formula & symmetry & method & remark & mixing energy relative to Ba₂ZrO₄ and Ba₂SnO₄ in the I4/mmm structure [meV atom⁻¹] \\
\hline
Ba4ZrSnO8 & Cmmm & LDA & doubtful: the cell and its end members may not have kept one structure & -11.61 \\